two-atom system of uncharged H and Ir in free space, head-on impact, CM-frame energies, lowest electronic state obtained / scalar-relativistic r²SCAN (remark: not checked against measurements; lacks spin-orbit coupling, which matters here) / apsis of the collision at 1 eV: 1.101 angstrom / apsis of the collision at 3 eV: 1.042 angstrom / apsis of the collision at 10 eV: 0.915 angstrom / apsis of the collision at 30 eV: 0.746 angstrom / apsis of the collision at 100 eV: 0.544 angstrom